Calculated properties

- 4H-carborundum in #186, complex formed by a Si-on-C antisite and a Mg atom occupying a Si lattice site, 4H phase, -1 charge state, C_3v configuration: HSE06 at r2SCAN's lattice mean distance from Mg to 3 C neighbours (for the defect's Mg) 2.033 Å